Ga₂FeSe₄ (I4̄2m) by DFT-r2SCAN -> Hill shear modulus 24.78 GPa, VRH-averaged elastic modulus E 62.51 GPa, highest Γ-point phonon frequency of the simulation cell 290.3 cm-1, largest atomic spin magnetic moment 3.389 Bohr magnetons, Poisson's ratio (Hill) 0.261, speed of sound (longitudinal, polycrystalline) 3.919 km/s
CaLaSe2 (R-3m) by SevenNet-l3i5 (machine-learned potential) -> Hill shear modulus 26.45 GPa, VRH-averaged elastic modulus E 68.37 GPa, elastic stiffness constant C11 86.50 GPa, elastic stiffness constant C12 31.89 GPa, elastic stiffness constant C13 44.88 GPa, elastic stiffness constant C33 78.55 GPa
beta-cristobalite SiO₂ (I4̄2d) by DFT-PBEsol -> Hill shear modulus 28.30 GPa, VRH-averaged elastic modulus E 59.07 GPa, relative total energy (P41212 phase taken as zero) -2.43 meV/atom, speed of sound (longitudinal, polycrystalline) 5.228 km/s, shear sound speed (polycrystalline) 3.612 km/s; vs experiment: SiO2 (amorphous): transverse speed of sound = 3764 m/s (293 K); SiO2 (amorphous, fused quartz): shear modulus = 31.2 GPa (298 K); SiO2 (amorphous, fused silica): Young's modulus = 72.4 GPa (298 K); SiO2 (quartz, P3121): longitudinal speed of sound = 5970 m/s (mean over crystal orientations)
Cu2ZnCdV2O8 (C2/m) by PET-MAD-S 1.6 (machine-learned potential) -> Hill shear modulus 41.81 GPa, VRH-averaged elastic modulus E 112.8 GPa, highest Γ-point phonon frequency of the simulation cell 821.2 cm-1, Poisson's ratio (Hill) 0.348, speed of sound (longitudinal, polycrystalline) 5.749 km/s, shear sound speed (polycrystalline) 2.773 km/s
Li₇O₂Cl₃ (I4/mmm) by MACE-MPA-0 (machine-learned potential) -> Hill shear modulus 29.57 GPa, VRH-averaged elastic modulus E 74.02 GPa, elastic stiffness constant C11 90.94 GPa, elastic stiffness constant C12 26.49 GPa, elastic stiffness constant C13 31.28 GPa, elastic stiffness constant C33 86.89 GPa
InSrCsBr₆ (P312) by DFT-PBEsol -> Hill shear modulus 3.39 GPa, VRH-averaged elastic modulus E 9.20 GPa, elastic stiffness constant C11 19.64 GPa, elastic stiffness constant C12 12.90 GPa, elastic stiffness constant C13 8.15 GPa
AlGa₂B₂N₅ (R3m) by PET-OMAD-S (machine-learned potential) -> Hill shear modulus 109.1 GPa, VRH-averaged elastic modulus E 282.9 GPa, elastic stiffness constant C11 355.3 GPa, elastic stiffness constant C12 196.1 GPa, elastic stiffness constant C13 101.5 GPa, elastic stiffness constant C33 586.0 GPa
CdCu₂GeS₃Se (Cm) by PET-OMat-S (machine-learned potential) -> Hill shear modulus 25.39 GPa, VRH-averaged elastic modulus E 67.37 GPa, highest Γ-point phonon frequency of the simulation cell 339.6 cm-1, Poisson's ratio (Hill) 0.327, speed of sound (longitudinal, polycrystalline) 4.537 km/s, shear sound speed (polycrystalline) 2.302 km/s
PtRhHf (Imm2) by PET-OMAD-S (machine-learned potential) -> Hill shear modulus 51.69 GPa, VRH-averaged elastic modulus E 142.4 GPa, Poisson's ratio (Hill) 0.378, speed of sound (longitudinal, polycrystalline) 4.017 km/s, shear sound speed (polycrystalline) 1.781 km/s, Debye temperature (elastic) 236.6 K
Cd4As3P5 (P2) by PET-OMAD-S (machine-learned potential) -> Hill shear modulus 23.49 GPa, VRH-averaged elastic modulus E 60.29 GPa, highest Γ-point phonon frequency of the simulation cell 439.5 cm-1, CdAs₂–CdP₂ mixing energy (I4122 endmembers as reference) 17.03 meV/atom, Poisson's ratio (Hill) 0.283, speed of sound (longitudinal, polycrystalline) 3.931 km/s
SbInTe₂ (R3̄m) by PET-OMAD-S (machine-learned potential) -> Hill shear modulus 17.53 GPa, VRH-averaged elastic modulus E 44.88 GPa, elastic stiffness constant C11 60.37 GPa, elastic stiffness constant C12 17.90 GPa, elastic stiffness constant C13 27.96 GPa, elastic stiffness constant C33 39.77 GPa
Cs₄SeS₅ (Cm) by PET-MAD-S 1.6 (machine-learned potential) -> Hill shear modulus 8.00 GPa, VRH-averaged elastic modulus E 20.19 GPa, Poisson's ratio (Hill) 0.262, speed of sound (longitudinal, polycrystalline) 2.615 km/s, shear sound speed (polycrystalline) 1.485 km/s, Debye temperature (elastic) 149.9 K
GaRbBrCl₂ (P1) by DFT-PBEsol -> Hill shear modulus 3.03 GPa, VRH-averaged elastic modulus E 7.99 GPa, highest Γ-point phonon frequency of the simulation cell 353.1 cm-1, RbGaCl₃–RbGaBr₃ mixing energy (C2/m endmembers as reference) 0.582 meV/atom, Poisson's ratio (Hill) 0.319, speed of sound (longitudinal, polycrystalline) 1.936 km/s
W₂S₃Te (Imm2) by rVV10 -> Hill shear modulus 33.30 GPa, VRH-averaged elastic modulus E 81.90 GPa, Poisson's ratio (Hill) 0.230
Mo₅Ta₃ (Im3̄m) by PET-OMAD-S (machine-learned potential) -> Hill shear modulus 71.87 GPa, VRH-averaged elastic modulus E 195.2 GPa, elastic stiffness constant C11 366.7 GPa, elastic stiffness constant C12 161.2 GPa, elastic stiffness constant C44 56.39 GPa, Poisson's ratio (Hill) 0.358
Zn₂HgCdS₄ (P4̄2m) by PET-OMAD-S (machine-learned potential) -> Hill shear modulus 24.04 GPa, VRH-averaged elastic modulus E 64.45 GPa, elastic stiffness constant C11 84.88 GPa, elastic stiffness constant C12 56.64 GPa, elastic stiffness constant C13 58.57 GPa, elastic stiffness constant C33 89.28 GPa
AuScSr₂O₆ (Fm3̄m) by DFT-PBEsol -> Hill shear modulus 86.16 GPa, VRH-averaged elastic modulus E 218.4 GPa, elastic stiffness constant C11 312.1 GPa, elastic stiffness constant C12 79.13 GPa, elastic stiffness constant C44 70.29 GPa
SnHfO₄ (Cmmm) by DFT-PBEsol -> Hill shear modulus 97.05 GPa, VRH-averaged elastic modulus E 252.1 GPa, Poisson's ratio (Hill) 0.299, speed of sound (longitudinal, polycrystalline) 6.451 km/s, shear sound speed (polycrystalline) 3.457 km/s
ZnTa2O6 (P42/mnm) by MACE-MPA-0 (machine-learned potential) -> Hill shear modulus 83.46 GPa, VRH-averaged elastic modulus E 217.1 GPa, elastic stiffness constant C11 234.6 GPa, elastic stiffness constant C12 142.1 GPa, elastic stiffness constant C13 133.9 GPa, elastic stiffness constant C33 375.1 GPa
CuRu (P4/mmm) by PET-OMAD-S (machine-learned potential) -> Hill shear modulus 43.55 GPa, VRH-averaged elastic modulus E 122.7 GPa, elastic stiffness constant C11 285.3 GPa, elastic stiffness constant C12 269.6 GPa, elastic stiffness constant C13 173.5 GPa, elastic stiffness constant C33 258.9 GPa
Pb₅Sn₃Rh₄ (P4̄3m) by MACE-MPA-0 (machine-learned potential) -> Hill shear modulus 20.56 GPa, VRH-averaged elastic modulus E 55.81 GPa, highest Γ-point phonon frequency of the simulation cell 134.2 cm-1, RhSn₂–RhPb₂ mixing energy (Fm3̄m endmembers as reference) 23.84 meV/atom, Poisson's ratio (Hill) 0.357, speed of sound (longitudinal, polycrystalline) 2.973 km/s
Mn₂LuSb₂ (P3̄m1) by DFT-PBEsol -> Hill shear modulus 25.60 GPa, VRH-averaged elastic modulus E 68.10 GPa, largest atomic spin magnetic moment 3.348 Bohr magnetons, Poisson's ratio (Hill) 0.330, speed of sound (longitudinal, polycrystalline) 3.564 km/s, shear sound speed (polycrystalline) 1.794 km/s
SrNiAuGa (R3m) by MACE-MPA-0 (machine-learned potential) -> Hill shear modulus 22.33 GPa, VRH-averaged elastic modulus E 58.52 GPa, elastic stiffness constant C11 97.76 GPa, elastic stiffness constant C12 46.14 GPa, elastic stiffness constant C13 25.83 GPa, elastic stiffness constant C33 78.81 GPa
SrNa₄P₂ (R3̄m) by PET-MAD-S 1.6 (machine-learned potential) -> Hill shear modulus 14.66 GPa, VRH-averaged elastic modulus E 38.27 GPa, elastic stiffness constant C11 63.90 GPa, elastic stiffness constant C12 31.10 GPa, elastic stiffness constant C13 14.95 GPa, elastic stiffness constant C33 50.46 GPa